Q: What does r²SCAN give for Mg3Sn [P63/mmc] (r2SCAN structure)?
A: The ρ₀λ product along a (constant mean free path approximation) is 12.6 ×10⁻¹⁶ Ω m², the ρ₀λ product along c (constant mean free path approximation) is 9.74 ×10⁻¹⁶ Ω m² and the ρλ product (constant mean free path, from the direction-averaged conductivity) is 11.5 ×10⁻¹⁶ Ω m².

Q: What does HSE give for rock-salt InTe (r2SCAN structure) (remark: without dispersion, so weakly bound layers or chains may lie too far apart)?
A: The resistivity–mean free path product, constant-λ approximation is 12.2 ×10⁻¹⁶ Ω m².

Q: What does LAK give for tetragonal Ru4Al3B2 [P4/mmm] (r2SCAN structure)?
A: The ρ₀λ product along a (constant mean free path approximation) is 30.0 ×10⁻¹⁶ Ω m², the ρ₀λ product along c (constant mean free path approximation) is 14.2 ×10⁻¹⁶ Ω m² and the ρλ product (constant mean free path, from the direction-averaged conductivity) is 21.9 ×10⁻¹⁶ Ω m².

Task: estimate the GGA-PBEsol result for Heusler MgNi2In (remark: not checked against measurements).
Answer: resistivity–mean free path product, constant-λ approximation 7.48 ×10⁻¹⁶ Ω m²

Task: estimate the LAK result for orthorhombic HfAu3 [Pmmn] (r2SCAN structure, axes a < c < b).
Answer: ρ₀λ product along a (constant mean free path approximation) 16.0 ×10⁻¹⁶ Ω m², (ρ₀λ)_b, constant mean free path 9.50 ×10⁻¹⁶ Ω m², ρ₀λ product along c (constant mean free path approximation) 21.9 ×10⁻¹⁶ Ω m² and ρλ product (constant mean free path, from the direction-averaged conductivity) 14.1 ×10⁻¹⁶ Ω m²

Task: estimate the HSE result for monoclinic Ni4B3 (r2SCAN structure, axes b < a < c).
Answer: ρλ product (constant mean free path, from the direction-averaged conductivity) 17.9 ×10⁻¹⁶ Ω m²

Task: estimate the LAK result for MnP-type WP [Pnma] (r2SCAN structure, axes b < a < c).
Answer: ρ₀λ product along a (constant mean free path approximation) 13.8 ×10⁻¹⁶ Ω m², (ρ₀λ)_b, constant mean free path 17.0 ×10⁻¹⁶ Ω m², ρ₀λ product along c (constant mean free path approximation) 28.7 ×10⁻¹⁶ Ω m² and ρλ product (constant mean free path, from the direction-averaged conductivity) 18.1 ×10⁻¹⁶ Ω m²

Q: What does LAK give for Sc4Ru7Ge6 [Im-3m] (r2SCAN structure)?
A: The resistivity–mean free path product, constant-λ approximation is 24.5 ×10⁻¹⁶ Ω m².

Q: What does GGA-PBEsol give for SrAuSi3 [I4mm] (r2SCAN structure)?
A: The ρ₀λ product along a (constant mean free path approximation) is 13.2 ×10⁻¹⁶ Ω m², the ρ₀λ product along c (constant mean free path approximation) is 47.9 ×10⁻¹⁶ Ω m² and the ρλ product (constant mean free path, from the direction-averaged conductivity) is 17.4 ×10⁻¹⁶ Ω m².

Q: What does HSE give for orthorhombic HfSb [Cmcm] (r2SCAN structure, axes a < b < c)?
A: The ρ₀λ product along a (constant mean free path approximation) is 26.9 ×10⁻¹⁶ Ω m², the (ρ₀λ)_b, constant mean free path is 32.0 ×10⁻¹⁶ Ω m², the ρ₀λ product along c (constant mean free path approximation) is 27.1 ×10⁻¹⁶ Ω m² and the ρλ product (constant mean free path, from the direction-averaged conductivity) is 28.5 ×10⁻¹⁶ Ω m².

Task: estimate the r2SCAN with spin–orbit coupling result for La2Al2I [P63/mmc] (r2SCAN structure) (remark: without dispersion, so weakly bound layers or chains may lie too far apart).
Answer: ρ₀λ product along a (constant mean free path approximation) 21.7 ×10⁻¹⁶ Ω m², ρ₀λ product along c (constant mean free path approximation) 179 ×10⁻¹⁶ Ω m² and ρλ product (constant mean free path, from the direction-averaged conductivity) 30.7 ×10⁻¹⁶ Ω m²

Q: What does RPBE give for tetragonal SnP [I4mm] (remark: not checked against measurements)?
A: The ρ₀λ product along a (constant mean free path approximation) is 9.15 ×10⁻¹⁶ Ω m², the ρ₀λ product along c (constant mean free path approximation) is 81.6 ×10⁻¹⁶ Ω m² and the (ρ₀λ)_avg, average over transport directions, constant mean free path is 13.0 ×10⁻¹⁶ Ω m².

Q: What does r²SCAN give for tetragonal CaNiGeH [P4/nmm] (r2SCAN structure)?
A: The ρ₀λ product along a (constant mean free path approximation) is 10.7 ×10⁻¹⁶ Ω m², the ρ₀λ product along c (constant mean free path approximation) is 166 ×10⁻¹⁶ Ω m² and the ρλ product (constant mean free path, from the direction-averaged conductivity) is 15.5 ×10⁻¹⁶ Ω m².

Task: estimate the HSE result for tetragonal YPd2Si2 [I4/mmm] (remark: not checked against measurements).
Answer: ρ₀λ product along a (constant mean free path approximation) 15.1 ×10⁻¹⁶ Ω m², ρ₀λ product along c (constant mean free path approximation) 7.62 ×10⁻¹⁶ Ω m² and (ρ₀λ)_avg, average over transport directions, constant mean free path 11.4 ×10⁻¹⁶ Ω m²

Task: estimate the GGA-PBEsol result for tetragonal SrRh2Ge2 [I4/mmm] (r2SCAN structure).
Answer: ρ₀λ product along a (constant mean free path approximation) 23.9 ×10⁻¹⁶ Ω m², ρ₀λ product along c (constant mean free path approximation) 16.3 ×10⁻¹⁶ Ω m² and ρλ product (constant mean free path, from the direction-averaged conductivity) 20.7 ×10⁻¹⁶ Ω m²

Task: estimate the LAK result for tetragonal Hf2Au [I4/mmm] (r2SCAN structure).
Answer: ρ₀λ product along a (constant mean free path approximation) 19.1 ×10⁻¹⁶ Ω m², ρ₀λ product along c (constant mean free path approximation) 35.8 ×10⁻¹⁶ Ω m² and ρλ product (constant mean free path, from the direction-averaged conductivity) 22.6 ×10⁻¹⁶ Ω m²

Q: What does HSE give for hexagonal LaRh3Ga2 [P6/mmm] (r2SCAN structure)?
A: The ρ₀λ product along a (constant mean free path approximation) is 23.7 ×10⁻¹⁶ Ω m², the ρ₀λ product along c (constant mean free path approximation) is 5.85 ×10⁻¹⁶ Ω m² and the ρλ product (constant mean free path, from the direction-averaged conductivity) is 11.7 ×10⁻¹⁶ Ω m².

Task: estimate the HSE result for monoclinic Os4Al13 [C2/m] (r2SCAN structure, axes b < c < a).
Answer: ρλ product (constant mean free path, from the direction-averaged conductivity) 26.0 ×10⁻¹⁶ Ω m²

Q: What does HSE give for hexagonal Hf6NiSb2 [P-62m] (r2SCAN structure)?
A: The ρ₀λ product along a (constant mean free path approximation) is 115 ×10⁻¹⁶ Ω m², the ρ₀λ product along c (constant mean free path approximation) is 6.88 ×10⁻¹⁶ Ω m² and the ρλ product (constant mean free path, from the direction-averaged conductivity) is 18.4 ×10⁻¹⁶ Ω m².

Q: What does LAK give for trigonal Ta2N [P-3m1] (remark: not checked against measurements)?
A: The ρ₀λ product along a (constant mean free path approximation) is 11.5 ×10⁻¹⁶ Ω m², the ρ₀λ product along c (constant mean free path approximation) is 7.24 ×10⁻¹⁶ Ω m² and the (ρ₀λ)_avg, average over transport directions, constant mean free path is 9.63 ×10⁻¹⁶ Ω m².

Task: estimate the GGA-PBEsol result for RbAgF3 [I4/mcm] (r2SCAN structure).
Answer: ρ₀λ product along a (constant mean free path approximation) 41.9 ×10⁻¹⁶ Ω m², ρ₀λ product along c (constant mean free path approximation) 22.4 ×10⁻¹⁶ Ω m² and ρλ product (constant mean free path, from the direction-averaged conductivity) 32.5 ×10⁻¹⁶ Ω m²

Q: What does r²SCAN give for Rh2MoO6 [P42/mnm] (r2SCAN structure) (remark: it has a gap, or nearly one, in some functional, so may be no metal)?
A: The ρ₀λ product along a (constant mean free path approximation) is 68.8 ×10⁻¹⁶ Ω m², the ρ₀λ product along c (constant mean free path approximation) is 49.7 ×10⁻¹⁶ Ω m² and the ρλ product (constant mean free path, from the direction-averaged conductivity) is 61.0 ×10⁻¹⁶ Ω m².

Task: estimate the HSE result for B2 MgAg [Pm-3m] (remark: not checked against measurements).
Answer: resistivity–mean free path product, constant-λ approximation 9.17 ×10⁻¹⁶ Ω m²

Q: What does LAK give for orthorhombic Ca2Ni3Ge2 [Pmma] (r2SCAN structure, axes b < c < a)?
A: The ρ₀λ product along a (constant mean free path approximation) is 17.7 ×10⁻¹⁶ Ω m², the (ρ₀λ)_b, constant mean free path is 12.9 ×10⁻¹⁶ Ω m², the ρ₀λ product along c (constant mean free path approximation) is 79.3 ×10⁻¹⁶ Ω m² and the ρλ product (constant mean free path, from the direction-averaged conductivity) is 20.5 ×10⁻¹⁶ Ω m².